r²SCAN gives K$_{2}$HfTeO$_{6}$ (space group R3, No. 146) (no spin) a formation enthalpy of -2.2 eV per atom.

r²SCAN gives Ba2NH (space group R-3m) a formation enthalpy of -0.7 eV per atom.

r²SCAN gives HfCoGe$_{2}$ (space group Pbam, No. 55) a formation enthalpy of -0.4 eV per atom.

Experiment gives FeMoO4 (C2/m) a formation enthalpy of -1060.2 kJ/mol (monoclinic, 298 K). r²SCAN+U+rVV10 gives beta-iron(II) molybdate a formation enthalpy of -1.8 eV per atom.

r²SCAN+rVV10 predicts that Mg$_{2}$SeS (space group R-3m, No. 166) has a formation enthalpy of -1.6 eV per atom.

r²SCAN gives BaCaMgP2 (space group Cmc21) a formation enthalpy of -1.3 eV per atom.

r²SCAN+D4 predicts that C18S2F10 (space group P-1) has a formation enthalpy of -0.6 eV per atom.

Experiment gives La2O3 (P-3m1) a formation enthalpy of -1797 kJ/mol. r²SCAN predicts that cubic La2O3 (space group Ia-3) has a formation enthalpy of -3.7 eV per atom.

r²SCAN gives NbNi$_{15}$Sb$_{4}$ (space group C2/m, No. 12) a formation enthalpy of -0.1 eV per atom.

r²SCAN gives NbNi5 (space group F-43m) a formation enthalpy of -0.2 eV per atom.

r²SCAN+U predicts that nickel metasilicate (space group C2/c, No. 15) has a formation enthalpy of -2.3 eV per atom.

r²SCAN+U predicts that MnF$_{6}$ (space group P-1, No. 2) has a formation enthalpy of -1.6 eV per atom.

r²SCAN gives Y2Ir6B (space group Fm-3m) a formation enthalpy of -0.7 eV per atom.

r²SCAN predicts that ω-zirconium (space group P6/mmm, No. 191) has a formation enthalpy of 0.0 eV per atom.

r²SCAN predicts that Ni$_{5}$GaAs (space group P4/mmm, No. 123) has a formation enthalpy of -0.3 eV per atom.

r²SCAN gives SrNiAl$_{4}$Si$_{2}$ (space group P4/mmm, No. 123) a formation enthalpy of -0.4 eV per atom.